Crystal	Space group	Theory	Result
Sb₃S₂	C2/m	r2SCAN+D4	formation enthalpy -0.19 eV/atom
LaAgCdAs2	P3m1	r2SCAN meta-GGA	formation enthalpy -0.84 eV/atom
Ag₆CdCl₈	Fm3̄m	HSE06 hybrid DFT	calculated E_g^dir 2.59 eV
(100)-oriented TaS₄ surface	P4/mcc	r2SCAN meta-GGA	surface energy 0.09 J/m2